Calculated properties

LDA run on InGa3As3Sb in Cm, +4.5% uniaxial strain along [001] finished: calculated bandgap = 0.00 eV